{"compound": "RuNi2Cu3", "space_group": "Pm", "system": "+2% biaxial strain in the (010) plane, other dimensions held", "method": "HSEsol", "density of states within about 0.2 eV of the Fermi energy [states/eV per atom]": 0.505}
{"compound": "Y4Ni3Pt", "space_group": "P4/mmm", "system": "on the lattice of Y4Rh3Pt", "method": "hybrid DFT (HSE06)", "density of states within about 0.2 eV of the Fermi energy [states/eV per atom]": 0.414}
{"compound": "W2Ta3Ni", "space_group": "P4/mmm", "system": "+6.75% shear strain between [001] and [100]", "method": "AM05", "density of states within about 0.2 eV of the Fermi energy [states/eV per atom]": 0.948}
{"compound": "V3Ga (vanadium-gallium)", "space_group": "Pm-3n", "system": "on the lattice of Mo3Ga", "method": "DFT (PBEsol)", "density of states within about 0.2 eV of the Fermi energy [states/eV per atom]": 1.780, "spin polarization near the Fermi level [%]": -13.75, "largest on-site spin moment [μ_B]": 0.338}
{"compound": "CeGa", "space_group": "Cmcm", "system": "+2% biaxial strain in the (001) plane", "method": "DFT (PBEsol)", "remark": "doubtful", "density of states within about 0.2 eV of the Fermi energy [states/eV per atom]": 4.123}
{"compound": "Y2Al3Si2", "space_group": "C2/m", "system": "-1.2% biaxial strain in the (100) plane", "method": "hybrid DFT (HSE06)", "density of states within about 0.2 eV of the Fermi energy [states/eV per atom]": 0.255}
{"compound": "Hf4AlC2Se", "space_group": "P-6m2", "system": "+1.5% biaxial strain in the (0001) plane", "method": "DFT (r2SCAN)", "density of states within about 0.2 eV of the Fermi energy [states/eV per atom]": 0.184, "strain energy [meV/atom]": 7.541, "average in-plane stress (tensile positive) [GPa]": 4.870}
{"compound": "Co2Cu3", "space_group": "R-3m", "method": "HSE12s", "density of states within about 0.2 eV of the Fermi energy [states/eV per atom]": 0.369, "spin polarization near the Fermi level [%]": -40.88, "largest on-site spin moment [μ_B]": 2.016}
{"compound": "FePd2Ga", "space_group": "P4/mmm", "method": "DFT (LDA)", "density of states within about 0.2 eV of the Fermi energy [states/eV per atom]": 1.042, "mean Fermi speed [10⁵ m/s]": 1.917, "spin polarization near the Fermi level [%]": -85.07, "isotropic shear modulus μ (Hill approximation) [GPa]": 62.84, "Young's modulus E in the Hill approximation [GPa]": 170.6, "C11 [GPa]": 247.3}
{"compound": "Au3Ag4", "space_group": "I4/mmm", "method": "r²SCAN+D3(BJ)-ATM+SOC", "density of states within about 0.2 eV of the Fermi energy [states/eV per atom]": 0.257}
{"compound": "NbRuCo", "space_group": "P6_3/mmc", "method": "r²SCAN+rVV10", "density of states within about 0.2 eV of the Fermi energy [states/eV per atom]": 0.679}
{"compound": "Zr2Ti4GeAs2", "space_group": "Amm2", "method": "WC", "density of states within about 0.2 eV of the Fermi energy [states/eV per atom]": 0.549}
{"compound": "IrPtCu2Al2", "space_group": "Fmm2", "method": "DFT (PBEsol)", "density of states within about 0.2 eV of the Fermi energy [states/eV per atom]": 0.506}
{"compound": "TiCoSi", "space_group": "P-62m", "method": "vdW-DF-cx", "density of states within about 0.2 eV of the Fermi energy [states/eV per atom]": 0.716}
{"compound": "Cs2BiF6", "space_group": "Fm-3m", "method": "AM05", "remark": "doubtful: the average over energy may be far from the value at the Fermi level itself, and can even change the other way", "density of states within about 0.2 eV of the Fermi energy [states/eV per atom]": 0.546}
{"compound": "CdHfNbC", "space_group": "P2/m", "method": "optB88-vdW", "density of states within about 0.2 eV of the Fermi energy [states/eV per atom]": 0.582}
{"compound": "Ba2IrO4", "space_group": "I4/mmm", "system": "+2% biaxial strain in the (001) plane", "method": "rev-vdW-DF2", "density of states within about 0.2 eV of the Fermi energy [states/eV per atom]": 0.608, "strain energy [meV/atom]": 10.30, "average in-plane stress (tensile positive) [GPa]": 4.868}
{"compound": "IrRh6In", "space_group": "P4/mmm", "system": "+3% uniaxial strain along [001]", "method": "hybrid DFT (HSE06)", "density of states within about 0.2 eV of the Fermi energy [states/eV per atom]": 0.594}
{"compound": "MgCoAu2B", "space_group": "P4/mmm", "method": "DFT (r2SCAN)", "density of states within about 0.2 eV of the Fermi energy [states/eV per atom]": 0.268, "spin polarization near the Fermi level [%]": 6.79, "largest on-site spin moment [μ_B]": 1.675}
{"compound": "BiRuO3", "space_group": "Pm-3m", "method": "DFT (PBEsol)", "density of states within about 0.2 eV of the Fermi energy [states/eV per atom]": 0.739, "spin polarization near the Fermi level [%]": -36.91, "largest on-site spin moment [μ_B]": 0.639}
{"compound": "MnCu4Zn5", "space_group": "P4/mmm", "method": "DFT (LDA)", "density of states within about 0.2 eV of the Fermi energy [states/eV per atom]": 0.361, "spin polarization near the Fermi level [%]": 0.71, "largest on-site spin moment [μ_B]": 2.248}
{"compound": "PdCuSn4", "space_group": "P4/mmm", "system": "+1.5% uniaxial strain along [001]", "method": "DFT (LDA)", "density of states within about 0.2 eV of the Fermi energy [states/eV per atom]": 0.370}
{"compound": "HfPdCu", "space_group": "I4mm", "system": "-1.5% biaxial strain in the (110) plane", "method": "MVS", "density of states within about 0.2 eV of the Fermi energy [states/eV per atom]": 0.357, "mean Fermi speed [10⁵ m/s]": 5.268}
{"compound": "CaCo2Sn2", "space_group": "I4/mmm", "method": "HISS+SOC", "density of states within about 0.2 eV of the Fermi energy [states/eV per atom]": 0.226}